Simulation summary

r2SCAN+rVV10 run on antipolar orthorhombic Pbca Hf0.5Zr0.5O2 with a germanium cation fraction of 6.25%, clamped to the polar phase's (001) plane at -2% biaxial strain, in its own lowest orientation, one quasi-random Hf15Zr15Ge2O64 cell finished: effective coordination number around O = 3.3, average bond distance of O to its bonded neighbors = 2.110 Å
PBEsol (partly with r2SCAN force constants) + T-matrix and Boltzmann transport run on 4H-silicon carbide, point defect Zn_C, 4H polytype, hexagonal (h) C site, charge +1, 3 unpaired electrons, no free-carrier scattering, 1e20 defects/cm³, averaged over directions (remark: the same calculation in r2SCAN missed its lab check on dopants that give free carriers; leaves out scattering by the defect's spin or reorientation; from a small supercell, whose images affect the defect strongly) finished: phonon thermal conductivity at 300 K with the defect's mass mismatch but unchanged force constants = 206 W/(m K)